formula; symmetry; system; method; remark; equilibrium charge state q at the dislocation core for EF = E_VBM + 47% of Eg [e]; stable q (bulk site, EF 47% of the way from VBM to CBM) [e]; charge transition level ε(0/-1) in the bulk, relative to the VBM [eV]
GaAs; #216; Fe_Ga at the As-core Lomer edge dislocation, Burgers vector 1/2⟨110⟩, line along ⟨110⟩, glide plane (001), core structure: 5/7 ring, one defect per 16.0 Å of line; HSE06 on r2SCAN geometries; "not checked against measurements; the crystal between the cell's cores is strongly sheared"; -1; -1; 0.36